| Compound | System | Functional | Remark | Result |
|---|---|---|---|---|
| β-Si3N4(0001) with 6.0 NH2 and 6.0 NH per nm² | surface N atom (bonded to 2 H and Si, and to Hf of the adsorbate; donating an H bond to N; level with the adsorbate-free surface's top heavy atom) beside the adsorbed product of the step Hf-N-H* + SiH2I2 → Hf-N-SiH2I* + HI (earlier: HfCl4 binds at N-H and loses Cl as HCl, then NH3 replaces the grafted group's Cl with NH2, releasing HCl (three times)), coverage 0.67 per nm² | PBEsol ΔSCF on r²SCAN+rVV10 geometries | its lab check passed, but had no case like this; the product may have lower forms | N 1s core ionization energy (relative to the vacuum level of the surface with no adsorbate, calibrated using one experimental peak) 401.76 eV; N 1s CLS relative to the substrate component 1.21 eV |
| TaN(001)/a-HfO2/TaN(001) stack | N atom (bonded to 5 Ta at 2.22 to 2.45 Å and 1 Hf at 2.36 Å; in the electrode's outer plane) in a stack | LAK ΔSCF on r²SCAN geometries | atoms' shifts narrowly missed their lab check; one small model of the interface | BE(N 1s) from the Fermi level after calibration against a single measured line 397.42 eV; N 1s CLS vs. mean BE inside the electrode -0.42 eV |